Al(CH₃)₂Cl* + CoCl₂* → Al(CH₃)₂Cl₂* + CoCl* on CoAl(110) (Al/Co termination) | harmonic transition-state theory on optB88-vdW//rev-vdW-DF2 (remark: the same calculation in rev-vdW-DF2 missed its lab check on barriers; close to its periodic image, so may depend on the cell's size; only an estimate, as no saddle converged) | log10(k_f/s⁻¹) at 200 °C, per site at unit coverages: 10.0 | log10(k_f/s⁻¹) at 300 °C, per site at unit coverages: 10.4 | log10(k_f/s⁻¹) at 400 °C, per site at unit coverages: 10.7
gas-phase dissociative electron attachment e⁻ + SiMe3(NHSiMe3) → SiMe2(NHSiMe3) + CH3⁻ | r²SCAN-D4//ωB97X-D3(BJ) (remark: not checked against measurements) | thermochemical threshold at 0 K: 3.73 eV
transition state of the gas-phase ligand metathesis of TaF₅ with Al(CH₃)₃ yielding Ta(CH₃)F₄ and Al(CH₃)₂F, reaction step 2 of 2 on the singlet potential energy surface | ωB97X-D3(BJ) | r(Al–F) for the bond made in the reaction: 1.75 angstrom | Mayer bond order of the new Al–F bond made by the reaction: 0.72
interstitial S in the subsurface of Si-terminated CoSi₂(111), 2.0 S/nm², most stable site at a depth of 2.58–5.16 Å | rev-vdW-DF2 (remark: this method missed its lab check on pure metals; the thin clean slab is slightly more stable with its upper planes slid; metastable, as a structure with a displaced host atom lies over 1 eV lower) | absorption energy (S referenced to gas-phase H₂S − H₂, negative = exothermic): 3.02 eV | energy relative to adsorbed S: 4.16 eV